formula & symmetry & theory & result \\
\hline
LaZnGa & Imm2 & N12 & ΔEf -0.6 eV/atom \\
Cd2SrS3 & Immm & r²SCAN+rVV10 & hole eff. mass (directional harmonic avg.) 0.480 m₀ \\